Computed values

ScTaO₄ (space group C2/m) | r2SCAN meta-GGA | average distance from the Sc site to its 6 nearest neighbors 2.115 Å